Calculated properties

compound & system & functional & remark & result \\
\hline
anatase TiO2 with 3 P for Ti and 1 Li for Ti in 16 formula units & lowest arrangement found, stress-free, space group P1 & r2SCAN+rVV10 & not checked against measurements & share of O in the valence band edge 0.96; share of Ti in the conduction band edge 0.95; share of O in the conduction band edge 0.05 \\
(Ga, Sb) co-doped rutile TiO$_{2}$ with 1 Ga and 1 Sb on Ti sites in 16 formula units & lowest arrangement found, stress-free, space group Fmm2 & r2SCAN+rVV10 & not checked against measurements & share of O in the valence band edge 0.98; share of Ti in the conduction band edge 0.93 \\
La/Sc co-substituted Sr$_{5}$Ti$_{4}$O$_{13}$ (Ruddlesden-Popper phase, 2 La replacing Sr and 2 Sc replacing Ti in 2 f.u.) & lowest arrangement found, stress-free, space group P-1 & r2SCAN+rVV10 & not checked against measurements & share of O in the valence band edge 0.96; share of Ti in the conduction band edge 0.95 \\
(Al, F) co-substituted perovskite BaZrO$_{3}$ (1 Al on Zr sites and 1 F on O sites per 8 formula units) & lowest arrangement found, stress-free, space group P4 & r2SCAN+rVV10 & not checked against measurements; its symmetry isn't settled & share of O in the valence band edge 0.99; share of Zr in the conduction band edge 0.89; share of Ba in the conduction band edge 0.06; share of O in the conduction band edge 0.05 \\
perovskite (SrZrO$_{3}$)_8 cell with 1 H inserted interstitially and Y occupying 1 of the Zr positions & lowest arrangement found, stress-free, space group P1 & r2SCAN+rVV10 & not checked against measurements & share of O in the valence band edge 0.86; share of Y in the valence band edge 0.10; share of Zr in the conduction band edge 0.86; share of Sr in the conduction band edge 0.08; share of O in the conduction band edge 0.06 \\
perovskite-type SrTiO$_{3}$/SrHfO$_{3}$ superlattice with (110) interfaces & 1 and 3 cation planes in turn, stress-free, space group P21 & r2SCAN+rVV10 & not checked against measurements & share of O in the valence band edge 0.95; share of Ti in the conduction band edge 0.74; share of Hf in the conduction band edge 0.16; share of O in the conduction band edge 0.06 \\
perovskite NaTaO3 & (001) film at +2% biaxial strain, space group P1 & r2SCAN+rVV10 & not checked against measurements & share of O in the valence band edge 0.99; share of Ta in the conduction band edge 0.96 \\
superlattice built from repeated rutile TiO$_{2}$/ZrO$_{2}$ (101) bilayers & 2 and 2 cation planes in turn, stress-free, space group P21/c & r2SCAN+rVV10 & not checked against measurements & share of O in the valence band edge 0.99; share of Ti in the conduction band edge 0.92; share of O in the conduction band edge 0.06 \\